Crystal; Symmetry; Case; Method; Isotropic ¹³C hyperfine coupling constant [MHz]; b(¹³C) (where A∥ = a + 2b) [MHz]; Integrated spin magnetization in the atom's Voronoi volume [electrons]
3C-SiC; F-43m; B on C's site, 3C polytype, charge 0, spin 1/2, about C1 symmetry, nucleus: C with 4 Si at 1.88 to 1.90 Å, 3.12 Å from the atom with the most spin; PBEsol on HSE06 geometries; 8.17; 5.75; 0.054
cubic diamond (C); -; C_i–C_i pair, charge -1, spin 1/2, about C1 symmetry, nucleus: C with 3 C at 1.36 to 1.43 Å, part of the defect, 2.21 Å from the atom with the most spin; PBEsol on HSE06 geometries; 123; 24.6; 0.215